First-principles data

| formula | space group | case | functional | remark | result |
|---|---|---|---|---|---|
| CuNi3V4O14 | P1 | - | r2SCAN | - | enthalpy of formation -2.01 eV per atom |
| AgCdAlTe3 | Cm, no. 8 | - | PBEsol | - | electron band mass 0.08 m₀ |
| TiOsRuSi | F-43m | - | PBEsol | - | density of states within about 0.4 eV of the Fermi energy 0.060 states/eV per atom; Voigt–Reuss–Hill shear modulus 144.0 GPa; Young's modulus E in the Hill approximation 369.2 GPa; single-crystal elastic constant C11 509.0 GPa; single-crystal elastic constant C12 169.2 GPa; single-crystal elastic constant C44 128.9 GPa |
| MgAg2Cu | - | (100) film, t_film ≈ 10 Å, surface ∥ parent {110}_tet, Cd replacing the outermost Ag | vdW-DF | - | density of states within about 0.2 eV of the Fermi energy 0.291 states/eV per atom |
| LuSc3Nb4Si4 | I4mm | - | r2SCAN-L | doubtful: it includes the strain energy of another functional's geometry | enthalpy of formation -0.63 eV per atom |
| CaYSe2 | P4/mmm, no. 123 | calcium-site sodium (NaCa), 1 out of 8 | PET-MAD-S 1.6 (machine-learned potential) | - | substitutional energy 0.50 eV |
| Ba2Zn2AsSbF2 | P4mm, no. 99 | - | r2SCAN | - | unit-cell edge length a 4.336 Å; lattice parameter c 9.709 Å |
| Ni4Cu3Al | Pmm2, no. 25 | neutral copper vacancy (VCu) (site 3 of 3), 32 atoms per supercell | r2SCAN | - | average displacement of first-nearest-neighbor atoms away from the defect site -0.022 Å; largest atomic shift in the host crystal 0.040 Å |
| SrIrIn6 | Pmma, no. 51 | - | r2SCAN+SOC | - | density of states within about 0.4 eV of the Fermi energy 0.290 states/eV per atom |
| TaNi6In | P4/mmm, no. 123 | nickel-site cobalt (CoNi) (next to 2 In, 8 Ni and 2 Ta), 1 out of 24 | r2SCAN | - | density of states within about 0.4 eV of the Fermi energy 0.603 states/eV per atom |
| CsRbH2Cl4 | I422 | (100) surface, 3.6 Å film | HSE06 | - | specific surface energy 0.11 J m-2 |
| BaAu2SnSeS3 | P1, no. 1 | - | PET-OMat-S (machine-learned potential) | - | transverse acoustic velocity v_T in polycrystalline form 1.161 km s⁻¹; Debye temperature (elastic) 127.3 K |
| MgCdTe2 | Pmn21 | (100) surface, 11.4 Å film | vdW-DF3-opt1 | - | conduction band minimum below the vacuum level 3.86 eV |
| CaMgMo2O8 | P2, no. 3 | - | PBEsol | doubtful | m_h* (harmonic average over directions) 2.838 m₀ |
| Ga4Al2AsSb5 | C2, no. 5 | (100) slab, 6.4 Å thick layer | r2SCAN+D3(BJ)-ATM | - | IP 5.03 eV |
| AlB2-type hafnium diboride | P6/mmm, no. 191 | hafnium-site titanium (TiHf), 1 out of 8 | r2SCAN | - | density of states within about 0.4 eV of the Fermi energy 0.107 states/eV per atom |
| Pd5CuIn2 | Pbam, no. 55 | copper-site platinum (PtCu), 1 out of 4 | r2SCAN | - | density of states within about 0.4 eV of the Fermi energy 0.487 states/eV per atom |
| InSn2Se4 | I-42d | (110) surface, 3.5 Å film | MS-B86bl | doubtful: it includes the strain energy of another functional's geometry | specific surface energy 0.31 J m-2 |
| MgNi3 | P-4m2, no. 115 | neutral antisite magnesium on the nickel sublattice (MgNi) (16-fold site), 24 atoms per supercell | HISS | - | density of states within about 0.4 eV of the Fermi energy 0.560 states/eV per atom |
| NbFeGe | Pnma | - | PET-OMat-S (machine-learned potential) | - | volume per atom 14.4 A^3/atom |
| Li2O | P42/mnm | (001) surface, 4.6 Å film | optB88-vdW | doubtful: it includes the strain energy of another functional's geometry | specific surface energy 1.44 J m-2 |
| YCo2P2 | P-3m1, no. 164 | - | r2SCAN+SOC | - | density of states within about 0.4 eV of the Fermi energy 0.642 states/eV per atom |
| Cd4ZnSSe4 | R3m, no. 160 | neutral sulfur interstitial (S_i), supercell size: 30 atoms, reference: pure elements | r2SCAN+rVV10 | doubtful: it includes the strain energy of another functional's geometry | formation enthalpy 1.22 eV |
| PtAu4Ag4 | I4/mmm, no. 139 | (001) slab, 4.1 Å thick layer | HSE06 | - | calculated energy gap 0.00 eV |
| Ga3Al3PAs5 | Pmm2, no. 25 | - | HSE06 | - | calculated largest gap near E_F 2.045 eV; calculated HOMO-LUMO gap 2.045 eV |
| Ag8Zn2Ga | C2/m, no. 12 | (001) slab, 12.2 Å thick layer | HSE06 | doubtful: it includes the strain energy of another functional's geometry | specific surface energy 1.04 J m-2 |
| lithium orthoniobate (Li3NbO4) | I-43m, no. 217 | niobium-site tin (SnNb), 1 out of 4 | r2SCAN | - | substitutional energy 7.12 eV |
| Ta8Rh | - | (110) film, about 14 Å thick, with V for the outermost Ta | HSE06 | - | magnetic moment 0.87 μB per atom |
| BaPd2Ga | R-3m | (10-10) surface, 7.6 Å film | HSE06 | - | work function φ 3.03 eV |
| Sc4TiAs5 | I4/m, no. 87 | neutral scandium vacancy (VSc), 40 atoms per supercell | r2SCAN | - | average displacement of first-nearest-neighbor atoms away from the defect site -0.018 Å; largest atomic shift in the host crystal 0.076 Å |
| InF3 | R-3c | Pb substituting for In, under -1.5% of biaxial strain in the (0001) plane, 1 in 8 | LDA | - | calculated HOMO-LUMO gap 0.045 eV |
| CoPtAl2 | P21, no. 4 | - | PBEsol+SOC | - | density of states within about 0.4 eV of the Fermi energy 0.644 states/eV per atom; largest single-site spin moment (m_max) 0.611 Bohr magnetons; maximum magnitude of the site-projected orbital moment 0.032 Bohr magnetons |